Computed values

Compound  Symmetry  Functional  Result
RuNi2Si6 (ruthenium nickel silicide)  I4/mmm  DFT (LDA)  N(E) within ~0.2 eV of EF 0.273 states/eV per atom
wurtzite AlP  P6_3mc  GFN1-xTB (tight binding)  average volume per atom 21.5 Å3/atom